PET-OMat-S (machine-learned potential) run on Ga3NP2 [I-4m2] finished: mean lattice thermal conductivity at 300 K = 27.46 W/(m K), lattice thermal conductivity across the c axis at 300 K = 29.02 W/(m K), mean lattice thermal conductivity at 300 K with a single isotope of each element = 28.21 W/(m K)
PBEsol run on GaB3As4 [P-43m] finished: mean lattice thermal conductivity at 300 K = 67.49 W/(m K), mean lattice thermal conductivity at 300 K with a single isotope of each element = 70.74 W/(m K)